Calculated properties

1. orthorhombic BiLi2Rb (space group No. 59): r2SCAN+rVV10 E_f -0.6 eV per atom
2. triclinic NaKSb2F10 (space group No. 1): r2SCAN+rVV10 stabilisation energy of the self-trapped hole relative to the delocalised hole 1.61 eV, energy of the self-trapped hole level above the valence band maximum 3.19 eV
3. tetragonal Zr3Y2Lu2N8 (space group No. 92): HSE06 theoretical band gap 1.8 eV
4. T2-Al2MgC2 (space group No. 164), (11-20) facet, against: water: r2SCAN+rVV10 semilocal IP 4.77 eV, E_vac − E_CBM (semilocal DFT) 2.65 eV
5. cubic Y32ON31 (space group No. 221), no spin: r2SCAN volume 15 A^3/atom
6. Nb3Sb2Te5 (space group I-43m), neutral Sb vacancy: r2SCAN+rVV10 change in total cell magnetization due to one vacancy 0.74 Bohr magnetons
7. Co2AsP3 (space group P21): r2SCAN volume 14 A^3/atom
8. trigonal Hg4Ra4As (space group No. 164): r2SCAN+D4 modulus of elasticity in shear 7 GPa, modulus of elasticity in tension 19 GPa
9. Ir5Si4 (space group P-1), (110) surface: r2SCAN electron work function 4.9 eV
10. cubic AlPtNb (space group No. 216), neutral Pt-site vacancy: r2SCAN change in total cell magnetization due to one vacancy 0.00 Bohr magnetons
11. CdAl2SeS3 (space group Pnma), P on S's site: the study of a defect (r2SCAN, against HSE06's band edges, with one trapped carrier's self-interaction removed) defect formation energy for a midgap Fermi level, minimized over the allowed atomic chemical potentials 0.24 eV
12. tetragonal Ru4Y5Te5 (space group No. 85): r2SCAN+rVV10 theoretical band gap 0.0 eV
13. orthorhombic ZnMg4O5 (space group No. 71), (150) facet: the study of adsorption in HSE06 (starting from r2SCAN's structures) adsorption energy E_ads of H at the HSE06 level 1.37 eV
14. MnTi2O6 (space group P42/mnm): r2SCAN+U B0 236 GPa
15. tetragonal BeSr2SbAs (space group No. 98): r2SCAN+rVV10 modulus of elasticity in shear 30 GPa, modulus of elasticity in tension 73 GPa
16. Pt2CuGa (space group I4/mmm): r2SCAN magnetic moment 0.0 μB per atom
17. rhombohedral Cu2CaTe2 (space group No. 166): optB86b-vdW volume 24 A^3/atom
18. hexagonal NaGeP (space group No. 186): r2SCAN E_f -0.4 eV per atom
19. orthorhombic Pt8OsCo23 (space group No. 38), (100) facet: r2SCAN surface energy per unit area 2.1 J m-2
20. Sc4Hf2C5 (space group C2/m): PBEsol modulus of elasticity in shear 105 GPa, modulus of elasticity in tension 251 GPa
21. hexagonal Zn2MgO3 (space group No. 169), (20-21) facet: r2SCAN (remark: may be polar) surface energy per unit area 1.6 J m-2
22. Mo6Cu3Zn2Al13 (space group Pmmm), (011) surface: r2SCAN surface energy per unit area 2.1 J m-2
23. Ni3Pt13 (space group Amm2): r2SCAN volume 15 A^3/atom
24. rhombohedral HoNaSe2 (space group No. 166): DD-r2SCANH (remark: 4f levels left out) excess of the smallest direct bandgap over the fundamental bandgap at the DD-r2SCANH level 1.08 eV